Simulation summary

optB86b-vdW run on bilayer GaSe (parallel, AbbA BccB → AbbA CaaC sliding), at -4% biaxial strain, sites lettered from the bottom, anions in capitals (remark: the same calculation in r2SCAN+rVV10 missed its lab check; sensitive to the choice of valence shells) finished: shear domain wall width (Frenkel-Kontorova model) = 4.78 nm